Computed values

With rev-vdW-DF2//r2SCAN+rVV10, we obtain for the ligand transfer F* + Zn(C2H5)2 → C2H5* + ZnF(C2H5), which hands C2H5 to a top Al atom (originally bonded to 4 F and 2 O) on AlOF in the amorphous phase (surface unit cell of 1.39 nm²) (remark: not checked against measurements; one site of one small amorphous model; the ligand ends on another atom; the starting site has a lower form) an energy of the separated products relative to the separated reactants of 1.10 eV and a ΔE_des of the gaseous product of 0.81 eV.
With optB88-vdW//rev-vdW-DF2, we obtain for cyclo[CH2CH2CH2CH2CH2CH](ads) → cyclo[CH2CH2CH2CH2CHCH](ads) + H(ads) over Si-terminated Mo5Si3 (110) (remark: not checked against measurements) a surface reaction energy ΔE, each adsorbate in its own cell of -0.38 eV.
With RPBE//r2SCAN+rVV10, we obtain for the reaction O2 → O* + O* (dissociative adsorption) on bare Ir(111) (1.02 nm² cell) (remark: not checked against measurements; its electronic state is in doubt) an overall reaction energy, from the separated reactants to the product of -1.76 eV.
Calculations on the elementary step CHCHCHCHCCHCH* + O* → CHCHCCHCHCHC* + OH* on Rh(100) with r2SCAN+rVV10//rev-vdW-DF2 (remark: not checked against measurements) yield a surface reaction energy ΔE, each adsorbate in its own cell of -0.22 eV.
Calculations on the reaction cyclo[C(CH3)(NCH3)N(CH3)SiH2]* → SiH2C(CH3)(NCH3)2* on Ni/Si-terminated NiSi(010) (axes b < a < c) with RPBE//rev-vdW-DF2 (remark: not checked against measurements; a bond is so stretched that an adsorbate may be little more than its pieces) yield a surface reaction energy ΔE, each adsorbate in its own cell of -0.65 eV.
With rev-vdW-DF2//r2SCAN+rVV10, we obtain for the etch step Cl2(g) → Cl (held as an anion, near the surface but with no covalent bond to it) + Cl (on the site's neighbour Si), with the surface's Si-Si parted, and Si-H formed (the first reaction of Cl2 near the Si-Si chain bond of (*Si)(*SiH)2SiH) on Si(110):H (1 H per top Si) (1.25 nm² supercell) (remark: not checked against measurements; the path was followed in a higher electronic state) an energy of the product state with respect to the non-interacting reactants of 0.10 eV.
With rev-vdW-DF2 on r2SCAN+rVV10 geometries, we obtain for the reaction W-O + H2S → W-SH + H-O of one molecule with one W-O bond in amorphous WO3 (at one 1.93 Å bond picked as typical, with the attacked W bonded to 6 O, and the leaving O to 2 W at an angle of 109° to the bond) (remark: the same calculation in r2SCAN+rVV10 missed its lab check on reaction energies; a learned potential made the glass; its cells are open ones, with large voids; the search is unsure in glasses with a metal; the attacked bond doesn't fully break) a ΔE_rxn (vs. free molecule + empty glass, negative = favourable) of 0.09 eV.
With r2SCAN on r2SCAN+rVV10 geometries, we obtain for the reaction Si-H + H2 → Si-H + H2 of one molecule with one Si-H bond in a-SiCN:H (21 at.% H, Si46N32C26H28) (for a single site chosen for its low-energy transition state, bond length 1.47 Å, the Si under attack bound to 1 H, 2 N and 1 C and the departing H to 1 Si) (remark: the same calculation in r2SCAN+rVV10 missed its lab check on reaction energies; the glass is a bond-switching model; this glass's gap and easiest reactions may be those of defects; an exchange, so it measures only a rearrangement of the glass) an energy change on reaction (starting from the free gas and the empty glass, by-product lost to the gas phase, negative if energetically favoured) of 0.00 eV.
Calculations on the reaction AlI2* + NiCl2* → AlClI2* + NiCl* on Al-terminated NiAl(100) with RPBE//rev-vdW-DF2 (remark: this method puts whole depositions too far uphill; an adsorbate has partly split) yield a surface reaction energy ΔE, each adsorbate in its own cell of -0.25 eV.
Calculations on the reaction Hf(HN(CH3)2)(N(CH3)2)3(NH2)* → Hf(N(CH3)2)3(NH2)* + HN(CH3)2* on Hf/N-terminated HfN(100) with rev-vdW-DF2 (remark: this method puts whole depositions too far uphill) yield a surface reaction energy ΔE, each adsorbate in its own cell of -0.73 eV.
Calculations on the reaction BHOC(CH3)(CHC(CH3)(O))* → acac* + BH* on Pt(111) (acac: acetylacetonate) with optB88-vdW//rev-vdW-DF2 (remark: not checked against measurements) yield a surface reaction energy ΔE, each adsorbate in its own cell of 0.55 eV.
With HSE06-D3(BJ)//r2SCAN+rVV10, we obtain for the reaction O-H* + CoCp2 → O-Co(C5H5)* + CpH (first ligand exchange) on hydroxylated monoclinic HfO2(-111), with 2.3 terminal OH and 2.3 bridging OH per nm² (1.31 nm² cell) (remark: not checked against measurements; its electronic state is in doubt) a reaction energy with both reactants and products at infinite separation of -0.39 eV and an energy of desorption of the gaseous product of -0.24 eV.
Calculations on CH2NCH2* → CH2NCH* + H* on Al/Cu-terminated η2-CuAl(001) (axes b < c < a) with rev-vdW-DF2 (remark: not checked against measurements) yield a surface reaction energy ΔE, each adsorbate in its own cell of 0.52 eV.
With HSE06-D3(BJ)//r2SCAN+rVV10, we obtain for the reaction Cl* + H* → HCl(g) (recombinative desorption) at facing atoms of two dimer rows (Ge-Cl and Ge-H) on Ge(001)-(2×1):H surface, apart from the reacting sites (surface cell area 2.56 nm²) (remark: not checked against measurements; a state with two lone dangling bonds may have a lower, spin-polarized form) a reaction energy to the separated products of 2.43 eV.
With r2SCAN+rVV10, we obtain for the reaction La-O + H2O → La-OH + H-O of one molecule with one La-O bond in glassy La2O3 (at one 2.39 Å bond selected for low product energy, attacked La coordinated by 6 O, leaving O by 3 La, La–O–La angles of 105° and 106° to the breaking bond) (remark: this method missed its lab check on reaction energies; a learned potential made the glass; other bonds change too; the search is unsure in glasses with a metal; the molecule falls apart with no barrier; the attacked bond doesn't fully break) a ΔE_rxn (vs. free molecule + empty glass, negative = favourable) of -2.15 eV.
With r2SCAN+rVV10//rev-vdW-DF2, we obtain for N2O* → N2* + O* on Mo(110) precovered with 8.9 Cl/nm² (1.12 nm² surface supercell) (remark: not checked against measurements; the layer rearranges into a higher form than its reference, and a lower one may exist; an adsorbed state may be short-lived) a surface reaction energy ΔE, each adsorbate in its own cell of -2.91 eV.
Calculations on the reaction Al(CH3CH(CH2)CH3)3F* → Al(CH3CH(CH2)CH3)3* + F* on Al-terminated RuAl(100) with rev-vdW-DF2 (remark: this method puts whole depositions too far uphill) yield a surface reaction energy ΔE, each adsorbate in its own cell of 0.35 eV.
Calculations on the reaction Al(CH3)3* → Al(CH3)2* + CH3* on Al-terminated θ-CuAl2(001) precovered with 2.2 dmap per nm² (1.83 nm² cell, dmap: 1-dimethylamino-2-propoxide) with r2SCAN+rVV10//rev-vdW-DF2 (remark: this method puts whole depositions too far uphill; the surface itself rearranges) yield a surface reaction energy ΔE, each adsorbate in its own cell of 0.36 eV.
Calculations on SiBrI* → SiBr* + I* on the Sc/Si-terminated ScSi(010) surface (lattice constants c < a < b) with RPBE//rev-vdW-DF2 (remark: not checked against measurements; an adsorbate has partly split) yield a surface reaction energy ΔE, each adsorbate in its own cell of -1.48 eV.